Simulation summary

## Li₂ReO₄ (No. 109)
r²SCAN results
largest atomic moment: 0.38 μB
magnetisation: 0.18 T
lead of parallel spins over the best other order: 3 meV per magnetic atom

## Ba3Al7 (Cmcm)
r²SCAN results
volume: 29.5 Å³/atom

## AgHgNiCl6 (Pc)
r2SCAN+rVV10 results
largest atomic moment: 1.49 μB
magnetisation: 0.06 T
size of the spin polarisation at Fermi level: 100 %
lead of parallel spins over the best other order: 15 meV per magnetic atom

## NaV(SO₄)₂ (No. 12)
r2SCAN+U results
bulk modulus: 44 GPa

## CaBe(CO₃)₂ (No. 81)
HSE06 results
volume: 14.1 Å³/atom

## Mg₃MnO₄ (No. 31)
r2SCAN+rVV10 results
largest atomic moment: 3.97 μB
magnetisation: 0.00 T
lead of parallel spins over the best other order: -1 meV per magnetic atom

## CaMnO3 (Pnma)
r2SCAN+U results
net magnetic moment: 0.00 μB/atom

## LiFePdF₆ (No. 163)
r²SCAN results
calculated least direct gap: 2.09 eV

## Sr₂MnAlO₅ (No. 62)
r2SCAN+U results
net magnetic moment: 0.00 μB/atom

## SrZnAl2Si (I4mm)
r²SCAN results
density: 3.90 g/cm³
cohesive energy: 3.37 eV/atom
states at Fermi level: 0.27 per eV per atom

## CeIrSi (Pnma)
r²SCAN results
lead of parallel spins over the best other order: -7 meV per magnetic atom

## CaC₂ (No. 12)
HSE06 results
calculated band gap: 3.82 eV

## NaYTe₂ (No. 141)
HSE06 results
calculated band gap: 1.70 eV

## RbVO₂ (No. 122)
r2SCAN+U results
calculated least direct gap: 0.55 eV

## LiLaMgIrO6 (R3)
r²SCAN results
calculated band gap: 0.55 eV

## Ag3NiSeF3 (P63)
r²SCAN results
largest atomic moment: 1.70 μB
magnetisation: 0.18 T
lead of parallel spins over the best other order: 0.0 meV per magnetic atom

## MnV₂O₅ (No. 15)
PBE+U results
calculated band gap: 0.51 eV

## LiLu₃Mg₂Ga₃ (No. 38)
r²SCAN results
shear modulus: 41.9 GPa
Young's modulus: 103 GPa

## LiHfI₄ (No. 2)
HSE06 results
calculated band gap: 1.11 eV

## La2PdH2O2 (I4/mmm)
r²SCAN results
net magnetic moment: 0.00 μB/atom

## NaCaC₉ (No. 164)
r2SCAN+rVV10 results
formation energy: -0.04 eV/atom

## PaAg2 (R-3m)
r2SCAN+rVV10 results
net magnetic moment: 0.00 μB/atom

## TlBa₂GdTe₄ (No. 42)
r2SCAN+rVV10 results
volume: 39.2 Å³/atom

## CrMnGaC (No. 186)
r²SCAN results
density: 6.78 g/cm³
energy above competing phases: 14 meV/atom
cohesive energy: 4.42 eV/atom
states at Fermi level: 0.26 per eV per atom

## Cs₂MnFeCl₆ (No. 164)
r2SCAN+rVV10 results
largest atomic moment: 4.39 μB
magnetisation: 0.00 T
lead of parallel spins over the best other order: -1 meV per magnetic atom

## Fr₃NiO₂(O₂)₂ (No. 2)
r2SCAN+U results
net magnetic moment: 0.30 μB/atom

## Sc₇Ni₂Te₂ (No. 44), no spin
r²SCAN results
bulk modulus: 78 GPa

## RbTe (Pmma)
r2SCAN+rVV10 results
volume: 37.5 Å³/atom

## RaSrAt4 (P21/m)
r2SCAN+rVV10 results
formation energy: -1.71 eV/atom

## Li₂BeF₄ (No. 8)
DD-r2SCANH results
excess of the least direct gap over the band gap by DD-r2SCANH: 0.03 eV

## ordered LiC₆I₀.₅Cl₀.₅ (No. 143)
r2SCAN+rVV10 results
net magnetic moment: 0.00 μB/atom

## RbAgHgO2 (C2/c), no spin
r2SCAN+rVV10 results
formation energy: -0.77 eV/atom